With LDA, we obtain for B2 MgRh a density of electronic states g(E) within roughly 0.2 eV on either side of the Fermi level of 0.663 states/eV per atom and an average Fermi velocity of 5.722 10⁵ m/s.
Calculations on FePtNi3 (I4mm) (+1% biaxial strain in the (001) plane) with GGA-PBE yield a density of electronic states g(E) within roughly 0.2 eV on either side of the Fermi level of 1.365 states/eV per atom, a spin polarization near E_F of -68.55 %, a largest local spin magnetic moment μ_spin of 2.772 Bohr magnetons, a total energy per atom referenced to zero strain of 1.804 meV per atom and a direction-averaged in-plane stress σ_ip (positive for tension) of 2.162 GPa.
With LDA, we obtain for NbRuRhCo (Pmmm) a density of electronic states g(E) within roughly 0.2 eV on either side of the Fermi level of 0.905 states/eV per atom and an average Fermi velocity of 4.013 10⁵ m/s.
Calculations on NaCl-type indium monotelluride (3 GPa) with PBE+D3 yield a density of electronic states g(E) within roughly 0.2 eV on either side of the Fermi level of 0.440 states/eV per atom.
Calculations on W2CuAl5 (P4/mmm) with GGA-PBE yield a density of electronic states g(E) within roughly 0.2 eV on either side of the Fermi level of 0.117 states/eV per atom.
Calculations on InBAsP (Pmm2) with GGA-PBE (remark: doubtful) yield a density of electronic states g(E) within roughly 0.2 eV on either side of the Fermi level of 0.081 states/eV per atom.
Calculations on L12 Pt3Al with GGA-PBE yield a density of electronic states g(E) within roughly 0.2 eV on either side of the Fermi level of 0.657 states/eV per atom and an average Fermi velocity of 3.851 10⁵ m/s.
Calculations on Hf2ZrWN4 (P3m1) (at 5 GPa) with GGA-PBE yield a density of electronic states g(E) within roughly 0.2 eV on either side of the Fermi level of 0.385 states/eV per atom.
With LDA, we obtain for a two-dimensional crystal of MnCoSSe a density of electronic states g(E) within roughly 0.2 eV on either side of the Fermi level of 0.698 states/eV per atom.
Calculations on TlNaO (P4/nmm) with GGA-PBE yield a density of electronic states g(E) within roughly 0.2 eV on either side of the Fermi level of 0.303 states/eV per atom.
With LDA, we obtain for CuAsSe2 (P-4m2) a density of electronic states g(E) within roughly 0.2 eV on either side of the Fermi level of 0.360 states/eV per atom and an average Fermi velocity of 3.900 10⁵ m/s.
With GGA-PBE, we obtain for Mg2Sn2STe3 (Pmmm) (+1.5% biaxial strain in the (001) plane) a density of electronic states g(E) within roughly 0.2 eV on either side of the Fermi level of 0.096 states/eV per atom.
Calculations on CuAl2 (Cmmm) with GGA-PBEsol yield a density of electronic states g(E) within roughly 0.2 eV on either side of the Fermi level of 0.352 states/eV per atom.
Experiment gives unstrained ZrN (NaCl type, Fm-3m) a shear modulus of 159 GPa. Experiment gives unstrained ZrN (fcc, Fm-3m) a Young's modulus of 510 GPa. Calculations on ZrN (Fm-3m) (on the lattice of TiN) with GGA-PBEsol yield a density of electronic states g(E) within roughly 0.2 eV on either side of the Fermi level of 0.252 states/eV per atom, an average Fermi velocity of 12.46 10⁵ m/s, a Voigt–Reuss–Hill shear modulus of 258.8 GPa, a Hill-averaged Young's modulus of 687.8 GPa, an elastic stiffness coefficient c11 of 1517 GPa and an elastic stiffness coefficient c12 of 245.1 GPa.
Calculations on a two-dimensional crystal of WMoReS6 with LDA yield a density of electronic states g(E) within roughly 0.2 eV on either side of the Fermi level of 0.495 states/eV per atom.
Calculations on PdPtSi2 (P21/m) with GGA-PBE yield a density of electronic states g(E) within roughly 0.2 eV on either side of the Fermi level of 0.267 states/eV per atom.
Calculations on HfTaNb2N4 (P4/mmm) with SCAN yield a density of electronic states g(E) within roughly 0.2 eV on either side of the Fermi level of 0.419 states/eV per atom.
With AM05, we obtain for PtNiSi2 (Pmn21) (+0.5% uniaxial strain along [010]) a density of electronic states g(E) within roughly 0.2 eV on either side of the Fermi level of 0.262 states/eV per atom.
With r²SCAN, we obtain for Ag3CuNi2Sn2 (Pm) (+6.75% shear deformation between [100] and [010]) a density of electronic states g(E) within roughly 0.2 eV on either side of the Fermi level of 0.403 states/eV per atom, a total energy per atom referenced to zero strain of 1.895 meV per atom and a shear component of the stress tensor of 0.514 GPa.
With GGA-PBEsol, we obtain for Li2PtGa (F-43m) a density of electronic states g(E) within roughly 0.2 eV on either side of the Fermi level of 0.338 states/eV per atom and an average Fermi velocity of 8.710 10⁵ m/s.
Calculations on EuIn2As2 (P63/mmc) with r²SCAN (remark: doubtful) yield a density of electronic states g(E) within roughly 0.2 eV on either side of the Fermi level of 0.070 states/eV per atom and a spin polarization near E_F of 92.27 %.
Calculations on a two-dimensional crystal of TaMoSe4 with rev-vdW-DF2 yield a density of electronic states g(E) within roughly 0.2 eV on either side of the Fermi level of 0.606 states/eV per atom.
Experiment gives HfC (B1 NaCl, Fm-3m) a shear modulus of 193 GPa. Experiment gives HfC (NaCl type, Fm-3m) a Poisson's ratio of 0.166 (298 K, sample density 11.94 g/cm3, not fully dense). Experiment gives HfC (rock salt, Fm-3m) a Young's modulus of 424 GPa. Calculations on HfC (P63/mmc) (started as NiAs type) with GGA-PBE yield a density of electronic states g(E) within roughly 0.2 eV on either side of the Fermi level of 0.227 states/eV per atom, an average Fermi velocity of 4.790 10⁵ m/s, a Voigt–Reuss–Hill shear modulus of 134.6 GPa, a Hill-averaged Young's modulus of 333.7 GPa, an energy relative to the rock-salt phase of 552.3 meV per atom and a Poisson's ratio (Hill) of 0.239.
With GGA-PBE, we obtain for RuCoPdNi (Pmmm) ((001) in-plane biaxial strain of -3%) a density of electronic states g(E) within roughly 0.2 eV on either side of the Fermi level of 1.390 states/eV per atom, a spin polarization near E_F of -7.54 %, a largest local spin magnetic moment μ_spin of 1.733 Bohr magnetons and a direction-averaged in-plane stress σ_ip (positive for tension) of -10.35 GPa.